{"compound": "Sc₈FeRu₃Pd₄", "space_group": "#139", "method": "r2SCAN", "computed band gap Eg [eV]": 0.0}
{"compound": "Ta5Co", "space_group": "Cmmm", "system": "(010) surface, 13.3 Å film", "method": "PBEsol", "computed band gap Eg [eV]": 0.0}
{"compound": "Pt₃GeBi₅", "system": "(101̄0) thin film, ≈11-Å-thick layer with the outermost Bi substituted by Sn, indices in the ordered crystal's lattice basis", "method": "HISS+SOC", "computed band gap Eg [eV]": 0.0}
{"compound": "Hf₄IrAu(1 1 0) surface", "space_group": "#123", "system": "4.6-Å-thick slab", "method": "MS1", "computed band gap Eg [eV]": 0.0}
{"compound": "HfIrCoAl", "space_group": "#216", "method": "HISS", "computed band gap Eg [eV]": 0.0}
{"compound": "CsRbMg4Hg4As6", "space_group": "Fmmm", "method": "r2SCANh", "computed band gap Eg [eV]": 0.6}
{"compound": "Pb₅S₃Te₂(0 1 0) surface", "space_group": "#166", "system": "8.7-Å-thick slab", "method": "PBEsol", "computed band gap Eg [eV]": 1.0}
{"compound": "anti-CdCl2-type Cs₂O(112̄0) surface", "system": "6.2-Å-thick slab", "method": "PBE0@PBE", "computed band gap Eg [eV]": 2.7, "expt.": "Cs2O (R-3m): band gap = 2.0 eV (n-type)"}
{"compound": "Rh₃Ni₂CuAl₆(0 0 1) surface", "space_group": "#12", "system": "12.4-Å-thick slab", "method": "r2SCAN", "computed band gap Eg [eV]": 0.0}
{"compound": "SrGeSe₃(0 0 1) surface", "space_group": "#12", "system": "9.4-Å-thick slab", "method": "PBEsol", "computed band gap Eg [eV]": 1.5}
{"compound": "HfPtNiIn", "space_group": "F-43m", "system": "(110) surface, 6.8 Å film", "method": "PBEsol+DMFT", "computed band gap Eg [eV]": 0.0}
{"compound": "SrNi4Sn2", "system": "(101) film, about 8 Å thick, with Cu for the outermost Ni", "method": "HISS", "computed band gap Eg [eV]": 0.0}
{"compound": "YIrZn(1 0 0) surface", "space_group": "#63", "system": "8.3-Å-thick slab", "method": "r2SCAN-L", "computed band gap Eg [eV]": 0.0}
{"compound": "ScAgTe₂O₈", "space_group": "#65", "method": "HSE03", "computed band gap Eg [eV]": 0.6}
{"compound": "W6Fe7", "space_group": "R-3m", "system": "(10-11) surface, 12.0 Å film", "method": "PBEsol", "computed band gap Eg [eV]": 0.0}
{"compound": "MoRh₄Pt₄(1 0 0) surface", "space_group": "#139", "system": "12.2-Å-thick slab", "method": "MS-B86bl", "computed band gap Eg [eV]": 0.0}